Relaxed structures from a DFT study of interstitial H near the interface of HfO2/SiO2 on Si0.5Ge0.5(001) strained to Si

They can include metastable forms and reference structures, such as a clean host or a free molecule. Learned potentials proposed many of the starting structures, and made any amorphous part.

A periodic cell (Ge40H5Hf33O130Si82, charge +1), relaxed in HSE06:
290
Lattice="10.8885 0 0 0 10.8885 0 1.0953 -0.3708 38.3968" pbc="T T T"
O 2.847 2.737 0.044
O 8.309 8.124 0.091
Si 9.463 9.262 0.146
Si 4.032 3.848 0.169
Si 1.967 7.051 0.24
Si 4.029 9.439 0.237
Si 1.596 1.727 0.277
Si 7.479 1.801 0.438
Si 7.211 6.963 0.351
Si 9.106 3.609 0.455
Si 0.2 8.097 1.444
Si 2.829 0.089 1.509
Ge 5.596 8.221 1.533
Si 8.476 0.036 1.573
Si 5.641 2.742 1.554
Si 3.022 5.482 1.575
Ge 0.067 2.788 1.68
Si 8.301 5.407 1.691
Si 4.25 1.376 2.919
Si 9.758 6.784 2.94
Ge 1.533 9.51 2.889
Ge 7.01 9.598 2.945
Ge 1.546 4.193 2.977
Ge 4.31 6.836 3.028
Ge 9.746 1.312 3.113
Ge 6.921 4.086 3.071
Si 5.578 0.02 4.347
Si 2.91 2.742 4.306
Si 8.38 8.165 4.295
Si 8.355 2.733 4.418
Si 0.162 5.484 4.409
Si 2.918 8.222 4.355
Ge 5.625 5.484 4.5
Ge 0.252 10.833 4.458
Ge 1.611 1.408 5.809
Ge 6.976 1.355 5.758
Ge 4.182 4.088 5.802
Si 9.715 4.094 5.79
Ge 1.567 6.842 5.754
Ge 7.062 6.873 5.827
Si 4.266 9.55 5.774
Ge 9.665 9.499 5.795
Si 2.955 0.019 7.196
Si 8.346 0.026 7.176
Ge 5.619 2.74 7.181
Si 11.052 2.733 7.185
Si 8.39 5.445 7.196
Si 2.894 5.505 7.197
Si 5.607 8.199 7.188
Ge 11.072 8.16 7.21
Ge 4.273 1.39 8.63
Si 9.696 1.365 8.563
Ge 1.547 4.12 8.571
Ge 6.997 4.112 8.607
Si 4.271 6.817 8.579
Ge 9.694 6.806 8.641
Ge 7.005 9.546 8.584
Ge 1.564 9.561 8.599
Si 10.999 -0.016 9.961
Si 8.353 2.698 9.97
Si 2.947 2.821 9.982
Si 5.591 5.46 9.991
Si 2.944 8.18 9.975
Si 8.351 8.203 10.017
Ge 5.678 0.045 10.053
Ge 11.069 5.445 10.066
Ge 1.546 1.381 11.214
Si 4.295 4.124 11.439
Ge 9.628 4.063 11.419
Ge 6.976 6.816 11.375
Ge 1.605 6.858 11.431
Ge 4.307 9.503 11.415
Si 9.67 9.547 11.428
Ge 7.065 1.394 11.513
Si 2.926 0.131 12.657
Ge 11.073 2.646 12.715
Si 2.976 5.508 12.83
Si 8.299 5.474 12.811
Si 11 8.179 12.805
Si 8.351 -0.068 12.94
Si 5.636 2.759 12.855
Ge 5.698 8.186 12.91
Ge 1.566 4.07 14.038
Ge 1.683 9.527 13.95
Ge 9.842 1.222 14.245
Si 4.284 1.331 14.15
Si 9.677 6.805 14.183
Ge 6.952 4.142 14.291
Ge 4.206 6.915 14.344
Ge 7.043 9.516 14.501
Si 2.685 2.505 15.376
Si 10.893 5.207 15.354
Si 8.691 2.957 15.463
Si 5.079 10.47 15.529
Si 3.28 8.831 15.578
Si 5.837 5.793 15.685
O 1.725 1.266 15.838
Si 8.267 7.83 15.796
O 9.809 4.077 15.908
O 7.053 6.787 16.1
Si 11.138 0.717 16.224
H 0.737 5.85 16.461
O 3.078 3.3 16.731
O 8.104 2.219 16.786
O 11.326 10.1 16.8
H 5.316 0.067 16.916
O 2.581 8.603 17.05
O 5.114 5.42 17.079
H 10.577 1.538 17.31
O 8.976 8.068 17.255
Si 1.356 9.296 17.888
O 6.458 3.541 18.227
Si 7.844 2.712 18.315
Si 2.592 3.369 18.279
O 10.042 5.888 18.307
O 1.069 3.967 18.363
Si 5.309 4.644 18.481
Si 9.827 7.476 18.524
O 11.283 8.187 18.545
O 9.226 3.457 18.758
O 2.66 1.88 18.873
O 3.818 4.2 18.961
Si 10.504 4.468 18.962
O 1.989 10.253 19.013
O 7.467 1.48 19.258
O 5.948 5.565 19.636
Si 2.085 0.751 19.865
O 9.048 7.746 19.937
O 0.578 1.244 20.219
O 6.678 10.069 20.291
O 10.723 4.693 20.526
Si 7.54 0.542 20.567
O 9.137 0.264 20.748
O 2.961 0.59 21.194
Si 6.406 5.187 21.151
Si 10.396 1.025 21.387
O 7.846 4.524 21.398
Si 9.226 7.987 21.542
Hf 6.019 8.801 21.637
O 5.301 4.161 21.774
O 6.409 6.663 21.834
O 10.4 8.938 21.907
O 7.083 1.211 21.951
O 3.274 5.762 21.997
O 10.05 2.413 22.219
Hf 9.732 4.46 22.164
O 4.173 8.23 22.178
O 9.336 6.572 22.378
O 7.887 8.567 22.356
O 2.878 3.151 22.505
Si 3.909 4.375 22.532
O 1.583 7.705 22.475
O 11.036 0.27 22.667
Si 3.045 7.195 22.694
O 5.43 10.269 22.906
Hf 3.166 1.041 23.121
O 11.302 4.807 23.47
Hf 0.721 9.233 23.452
O 2.614 9.961 23.602
Hf 7.608 6.649 23.659
Hf 6.603 0.857 23.854
O 4.919 1.949 23.904
O 1.601 1.819 24.04
O 6.498 5.024 24.148
O 3.862 4.611 24.182
Hf 10.457 1.542 24.289
O 8.427 1.991 24.322
O 8.881 4.872 24.264
O 3.382 7.225 24.365
O 5.908 7.626 24.362
Hf 1.865 3.832 24.505
Hf 4.466 9.206 24.461
O 11.489 7.83 24.983
Hf 10.452 6.034 25.061
O 8.762 7.448 25.109
O 10.667 10.611 25.064
O 6.243 10.166 25.22
Hf 7.521 3.616 25.342
Hf 5.069 5.93 25.315
O 3.733 0.339 25.381
O 11.029 3.071 25.585
O 1.405 5.488 25.779
O 6.601 1.686 25.853
Hf 4.565 2.198 26.04
O 2.737 3.007 26.215
O 5.609 4.017 26.251
Hf 2.182 7.321 26.338
O 3.735 8.782 26.353
O 6.727 6.274 26.649
O 3.782 6.036 26.832
O 8.634 9.771 26.847
O 9.815 5.999 26.933
Hf 6.851 -0.243 27.085
Hf 8.33 7.586 27.112
Hf 10.553 10.43 27.12
O 1.482 0.776 27.182
O 8.012 3.759 27.234
O 1.307 9.123 27.198
Hf 3.043 10.476 27.24
O 9.955 1.46 27.366
Hf 0.963 2.714 27.49
O 4.718 0.897 27.669
O 6.536 8.822 27.887
Hf 6.539 4.924 28.223
O 10.003 7.937 28.347
O 1.967 6.902 28.391
O 7.287 1.144 28.507
O 10.413 3.917 28.528
O 2.272 3.786 28.644
Hf 8.899 2.501 28.706
O 4.939 3.678 28.786
Hf 3.406 5.472 28.817
O 8.052 6.179 28.87
Hf 9.985 5.86 29.076
O 5.246 6.397 29.169
O 2.797 9.721 29.197
O 10.65 10.33 29.197
Hf 0.86 8.513 29.304
Hf 5.625 1.886 29.53
O 0.951 1.871 29.683
O 7.326 3.47 29.735
Hf 5.802 8.334 29.718
O 5.434 10.483 29.969
O 3.762 1.51 30.224
O 11.093 6.939 30.44
Hf 2.387 2.972 30.528
O 9.295 1.872 30.593
O 2.927 5.108 30.7
O 7.411 8.217 30.704
Hf 3.64 10.368 30.845
Hf 10.922 0.487 30.909
O 9.573 4.649 31.083
O 4.444 8.483 31.22
O 0.933 9.359 31.211
O 5.886 2.497 31.572
Hf 7.959 3.241 31.725
O 1.977 0.85 31.927
O 1.098 3.69 31.986
Si 10.617 4.495 32.294
Si 7.747 8.41 32.269
O 3.543 3.39 32.387
O 7.11 4.921 32.422
O 9.205 7.849 32.531
Hf 11.193 7.865 32.468
O 9.912 0.099 32.604
O 2.433 7.216 32.587
O 7.499 9.954 32.65
Si 4.86 2.601 32.84
Hf 2.55 5.19 32.78
O 11.274 5.812 32.941
O 7.848 1.709 32.964
O 3.25 9.843 33.02
O 6.542 7.591 33.085
O 4.282 1.124 33.212
Si 8.444 0.249 33.252
Si 2.776 0.475 33.314
O 4.768 5.955 33.274
Hf 4.094 7.956 33.282
O 9.817 3.578 33.403
Si 6.415 5.943 33.424
O 5.454 3.312 34.183
O 11.22 8.707 34.268
O 1.953 0.779 34.632
O 2.474 5.21 34.744
O 7.221 5.848 34.841
O 8.298 0.067 34.876
Si 10.022 3.426 35.059
O 3.459 7.623 35.145
O 11.541 2.872 35.425
O 8.829 2.502 35.595
O 9.672 4.903 35.597
O 9.3 7.454 35.595
O 3.515 2.523 35.676
Si 5.138 2.785 35.706
Si 10.793 8.131 35.7
O 6.229 1.567 35.838
Si 1.987 1.939 35.769
Si 8.525 6.048 35.795
Si 2.485 6.461 35.76
Si 7.84 1.242 35.879
O 11.871 6.988 36.071
O 5.466 3.772 36.969
O 10.84 9.203 36.956
O 1.903 1.229 37.226
O 2.908 5.891 37.228
O 7.917 5.958 37.3
O 8.154 0.787 37.389
H 5.725 9.62 37.393
H 10.675 3.66 37.522
O 3.995 7.958 38.239

A periodic cell (Ge40H5Hf33O130Si82, net moment 1 μB), relaxed in HSE06:
290
Lattice="10.8885 0 0 0 10.8885 0 1.0953 -0.3708 38.3968" pbc="T T T"
O 2.849 2.727 0.026
O 8.313 8.111 0.075
Si 4.032 3.839 0.176
Si 1.97 7.044 0.248
Si 9.463 9.253 0.152
Si 4.032 9.427 0.242
Si 1.599 1.718 0.282
Si 7.479 1.792 0.446
Si 7.212 6.956 0.356
Si 9.107 3.598 0.459
Si 0.202 8.089 1.448
Si 2.832 0.079 1.511
Ge 5.598 8.211 1.541
Si 8.474 0.025 1.579
Si 5.641 2.733 1.558
Si 3.022 5.473 1.58
Ge 0.069 2.778 1.683
Si 8.303 5.398 1.692
Si 4.25 1.366 2.924
Si 9.759 6.775 2.944
Ge 1.536 9.5 2.893
Ge 1.548 4.183 2.983
Ge 4.313 6.824 3.036
Ge 7.012 9.587 2.953
Ge 9.748 1.3 3.117
Ge 6.923 4.076 3.074
Si 2.912 2.731 4.311
Si 8.383 8.154 4.301
Si 5.579 0.011 4.352
Si 8.355 2.722 4.421
Si 0.164 5.475 4.414
Si 2.919 8.211 4.361
Ge 5.629 5.471 4.507
Ge 0.255 10.82 4.461
Ge 6.976 1.347 5.764
Ge 1.614 1.394 5.812
Ge 4.183 4.077 5.809
Si 9.716 4.084 5.794
Ge 1.566 6.835 5.762
Ge 7.064 6.863 5.833
Si 4.267 9.54 5.78
Ge 9.669 9.487 5.799
Si 2.955 0.007 7.204
Si 8.35 0.016 7.175
Ge 5.615 2.726 7.19
Si 11.052 2.718 7.183
Si 8.394 5.436 7.203
Si 2.895 5.494 7.199
Si 5.61 8.189 7.192
Ge 11.071 8.15 7.22
Ge 4.274 1.374 8.644
Si 9.696 1.354 8.567
Ge 1.547 4.1 8.566
Ge 6.996 4.102 8.61
Si 4.268 6.812 8.583
Ge 7.013 9.538 8.583
Ge 1.565 9.551 8.611
Ge 9.696 6.793 8.655
Si 10.998 -0.021 9.967
Si 8.351 2.688 9.973
Si 2.941 2.808 9.986
Si 5.589 5.452 9.989
Si 2.947 8.168 9.983
Si 8.353 8.2 10.023
Ge 5.684 0.021 10.054
Ge 11.08 5.421 10.061
Ge 1.55 1.368 11.229
Si 4.291 4.116 11.437
Ge 9.626 4.055 11.421
Ge 1.596 6.837 11.427
Ge 6.965 6.815 11.374
Ge 4.292 9.515 11.424
Si 9.682 9.531 11.439
Ge 7.064 1.381 11.515
Si 2.902 0.088 12.662
Ge 11.06 2.629 12.716
Si 5.624 2.749 12.848
Si 2.979 5.504 12.832
Si 8.296 5.478 12.798
Si 11.049 8.18 12.79
Si 8.361 -0.072 12.943
Ge 5.672 8.172 12.909
Ge 1.555 4.064 14.032
Ge 1.54 9.648 14.034
Si 4.259 1.324 14.131
Si 9.68 6.823 14.15
Ge 9.804 1.253 14.275
Ge 6.931 4.156 14.272
Ge 4.18 6.918 14.375
Ge 7.025 9.514 14.488
Si 10.872 5.216 15.329
Si 2.679 2.503 15.376
Si 8.658 2.989 15.44
Si 3.215 8.845 15.525
Si 5.042 10.454 15.5
Si 5.829 5.798 15.661
Si 8.263 7.829 15.774
O 1.72 1.29 15.9
O 9.778 4.106 15.907
O 7.056 6.78 16.091
Si 11.112 0.75 16.231
H 0.715 5.858 16.441
O 3.097 3.312 16.725
O 8.063 2.268 16.78
H 5.285 0.047 16.89
O 11.261 10.168 16.907
O 2.552 8.649 17.036
O 5.142 5.399 17.076
O 8.973 8.059 17.247
H 10.553 1.608 17.294
Si 1.342 9.321 17.895
Si 7.846 2.719 18.315
Si 2.6 3.374 18.264
O 6.452 3.533 18.322
O 10.045 5.893 18.324
O 1.075 3.967 18.364
Si 5.306 4.652 18.486
Si 9.829 7.484 18.511
O 11.283 8.193 18.559
O 9.228 3.459 18.774
O 2.671 1.888 18.875
O 3.811 4.214 18.967
Si 10.51 4.468 18.952
O 1.997 10.242 19.052
O 7.509 1.46 19.245
O 5.926 5.595 19.646
Si 2.094 0.758 19.858
O 9.05 7.751 19.939
O 0.59 1.261 20.227
O 6.693 10.069 20.294
O 10.731 4.685 20.525
Si 7.557 0.542 20.561
O 9.149 0.256 20.776
Si 6.4 5.192 21.144
O 2.97 0.61 21.197
Si 10.411 1.029 21.389
O 7.844 4.537 21.404
Si 9.229 7.987 21.537
Hf 6.027 8.797 21.623
O 5.303 4.161 21.779
O 6.402 6.662 21.847
O 7.087 1.217 21.942
O 10.393 8.94 21.929
O 3.28 5.769 22.002
Hf 9.736 4.463 22.149
O 10.055 2.412 22.23
O 4.182 8.238 22.211
O 9.343 6.573 22.382
O 7.886 8.56 22.357
O 2.873 3.162 22.512
Si 3.912 4.379 22.533
O 1.588 7.71 22.48
O 11.06 0.277 22.669
Si 3.048 7.198 22.703
O 5.449 10.262 22.9
Hf 3.162 1.047 23.114
O 11.301 4.81 23.472
Hf 0.726 9.239 23.455
O 2.621 9.967 23.607
Hf 7.61 6.643 23.655
Hf 6.607 0.86 23.84
O 4.919 1.946 23.899
O 1.605 1.826 24.049
O 3.866 4.612 24.186
O 6.499 5.019 24.156
Hf 10.46 1.548 24.284
O 8.43 1.991 24.324
O 8.881 4.874 24.271
O 3.381 7.221 24.374
O 5.912 7.619 24.378
Hf 1.867 3.837 24.504
Hf 4.475 9.203 24.451
O 11.491 7.834 24.987
Hf 10.453 6.038 25.057
O 8.761 7.448 25.109
O 10.667 10.616 25.064
O 6.248 10.169 25.216
Hf 7.525 3.616 25.344
Hf 5.072 5.929 25.321
O 3.737 0.342 25.389
O 11.029 3.074 25.588
O 6.602 1.687 25.85
O 1.405 5.492 25.781
Hf 4.566 2.197 26.035
O 2.74 3.011 26.218
O 5.613 4.016 26.261
Hf 2.185 7.324 26.338
O 3.737 8.784 26.35
O 6.73 6.274 26.657
O 3.783 6.036 26.837
O 8.638 9.772 26.847
O 9.817 6.002 26.933
Hf 6.855 -0.238 27.078
Hf 8.332 7.586 27.11
Hf 10.557 10.431 27.118
O 1.486 0.778 27.184
O 8.015 3.759 27.238
O 1.311 9.125 27.2
Hf 3.049 10.477 27.237
O 9.959 1.46 27.369
Hf 0.967 2.715 27.488
O 4.722 0.902 27.671
O 6.534 8.83 27.886
Hf 6.542 4.923 28.226
O 10.006 7.939 28.347
O 1.971 6.905 28.394
O 7.29 1.145 28.506
O 10.416 3.917 28.528
O 2.273 3.79 28.645
Hf 8.903 2.502 28.707
O 4.94 3.684 28.797
Hf 3.409 5.474 28.82
O 8.056 6.178 28.873
Hf 9.988 5.862 29.074
O 5.249 6.402 29.172
O 2.803 9.722 29.199
O 10.653 10.332 29.197
Hf 0.863 8.514 29.305
Hf 5.627 1.886 29.531
O 0.954 1.872 29.684
O 7.329 3.468 29.737
Hf 5.801 8.339 29.717
O 5.437 10.49 29.975
O 3.762 1.512 30.223
O 11.096 6.939 30.439
Hf 2.389 2.974 30.528
O 9.299 1.872 30.593
O 2.927 5.109 30.702
O 7.411 8.218 30.701
Hf 3.642 10.371 30.848
Hf 10.925 0.488 30.909
O 9.575 4.648 31.082
O 4.446 8.486 31.22
O 0.934 9.359 31.212
O 5.886 2.498 31.573
Hf 7.962 3.241 31.727
O 1.979 0.847 31.926
O 1.099 3.688 31.987
Si 10.618 4.493 32.295
Si 7.749 8.408 32.267
O 3.544 3.39 32.387
O 7.11 4.921 32.42
O 9.207 7.846 32.523
Hf 11.195 7.865 32.472
O 9.914 0.098 32.603
O 2.434 7.215 32.586
O 7.502 9.952 32.648
Si 4.862 2.6 32.842
Hf 2.551 5.189 32.784
O 11.276 5.81 32.94
O 7.848 1.705 32.958
O 3.249 9.841 33.022
O 6.545 7.59 33.083
O 4.282 1.121 33.205
Si 8.446 0.247 33.252
Si 2.776 0.474 33.315
O 4.77 5.955 33.272
Hf 4.094 7.955 33.286
O 9.816 3.576 33.401
Si 6.417 5.941 33.424
O 5.455 3.309 34.184
O 11.215 8.708 34.268
O 1.952 0.776 34.631
O 2.478 5.21 34.743
O 7.222 5.845 34.838
O 8.298 0.065 34.874
Si 10.022 3.423 35.062
O 3.459 7.62 35.142
O 11.543 2.869 35.417
O 8.826 2.498 35.586
O 9.671 4.901 35.593
O 9.298 7.451 35.587
O 3.515 2.52 35.665
Si 5.139 2.782 35.71
Si 10.79 8.129 35.703
O 6.229 1.561 35.831
Si 1.987 1.935 35.773
Si 8.524 6.046 35.8
Si 2.485 6.458 35.765
Si 7.84 1.238 35.883
O 11.869 6.982 36.057
O 5.467 3.767 36.969
O 10.842 9.198 36.956
O 1.905 1.223 37.224
O 2.905 5.888 37.228
O 7.914 5.954 37.299
O 8.157 0.783 37.388
H 5.728 9.606 37.395
H 10.666 3.639 37.518
O 4 7.946 38.231
